Simulation summary

## Fe2SnSi (Immm)
HSE06 results
volume: 12.3 A^3/atom

## MgPbSSe (C2/m)
HISS results
B_0: 63 GPa

## Ca3MgCu2 (P4/mmm)
PBEsol results
volume: 24.2 A^3/atom

## zinc-blende BeS (F-43m), -1% biaxial strain in the (110) plane
HSE06 results
D_calc: 2.424 g/cm3
average nearest-neighbor distance ⟨d_NN⟩: 2.085 Å
shortest S–neighbor distance in the first coordination shell: 2.085 Å
longest center-to-vertex distance in the S coordination polyhedron: 2.097 Å
relative change in the (110) interplanar spacing: 0.478 %
lab value: unstrained BeS (ZnS type, F-43m): density = 2.36 g/cm³